DFT results

1. thermal Rh ALD on Rh(111) using Rh(EtCp)(chd) and H$_{2}$O$_{2}$, doses: 10 Pa for 2 s then 100 Pa for 10 s, with 5 s purges, chd: 1,3-cyclohexadiene: a mean-field microkinetic model on rev-vdW-DF2 (worse than guessing on published processes) (remark: this model missed its lab check; depends on steps whose barriers are unknown; the model has no sink for the precursor's carbon, so any that stays limits growth; self-limited growth) net growth per cycle of rhodium at a deposition temperature of 200 °C 2.5 atoms/nm², net growth per cycle of rhodium at a deposition temperature of 300 °C 2.2 atoms/nm², net growth per cycle of rhodium at a deposition temperature of 400 °C 2.0 atoms/nm²
2. thermally driven atomic layer deposition of RhSi on RhSi(011) (MnP prototype, b < a < c, Si termination) with the [Rh(η5-C5H5)(CO)2] half-cycle followed by the SiH$_{2}$I$_{2}$ half-cycle, doses: 10 Pa for 2 s then 100 Pa for 10 s, with 5 s purges: a mean-field microkinetic model on optB88-vdW//rev-vdW-DF2 (worse than guessing on published processes) (remark: this model missed its lab check; the model has no sink for the precursor's carbon, so any that stays limits growth; some by-products' volatility is assumed; self-limited growth, with solid SiC favoured) net growth per cycle of rhodium at a deposition temperature of 300 °C 1.7 atoms/nm², net growth per cycle of silicon at a deposition temperature of 300 °C 2.3 atoms/nm²